At the PET-OMat-S (machine-learned potential) level, Fe3SnGe (R-3m) shows an arithmetic mean of the Voigt and Reuss shear moduli of 54.78 GPa, an aggregate Young's modulus Y (VRH) of 140.3 GPa, an elastic stiffness c11 of 202.5 GPa, an elastic stiffness c12 of 99.85 GPa, an elastic stiffness c13 of 44.84 GPa and an elastic stiffness c33 of 184.3 GPa.